Computed values

formula, symmetry, method, electron conductivity effective mass (HSE06) [m₀]
Bi2OSe2, P4/nmm, "a thermal average over PBEsol's bands (fitted to HSE06's, with spin-orbit coupling)", 0.127
WSe2, R3m, "a thermal average over PBEsol's bands (fitted to HSE06's, with spin-orbit coupling)", 0.410